Q: What does DFT (LDA) give for InGaAlAs3 (C2221) (remark: doubtful: it includes the strain energy of another functional's geometry)?
A: The formation energy from the elements is -0.3 eV atom⁻¹.

Task: estimate the MS1 result for LiHfRhGe (F-43m).
Answer: formation energy from the elements -0.8 eV atom⁻¹

Task: estimate the DFT-PBEsol result for Ag2CdSe4 (I41/a).
Answer: lowest q = 0 optical phonon frequency ν_opt (minus sign if imaginary) 35.37 cm-1

Q: What does r2SCAN+D3(BJ) give for CsK3H4O4 (P1) (remark: doubtful: it includes the strain energy of another functional's geometry)?
A: The formation energy from the elements is -1.5 eV atom⁻¹.

Task: estimate the PET-OMAD-S (machine-learned potential) result for GaBP2 (P-4m2).
Answer: formation energy from the elements -0.2 eV atom⁻¹

Q: What does SOGGA give for Sn5S2SeTe2 (C2/m) (remark: doubtful: it includes the strain energy of another functional's geometry)?
A: The formation energy from the elements is -0.4 eV atom⁻¹.

Task: estimate the CAM-B3LYP+SOC result for InAl3AsSb3 (R3m).
Answer: theoretical electronic band gap 3.3 eV

Task: estimate the DFT-PBEsol result for rhombohedral Ca3SiO5 (R3m) (+1% uniaxial strain along [0001], other dimensions held) (remark: without LO-TO splitting).
Answer: top zone-centre optical mode 935 cm-1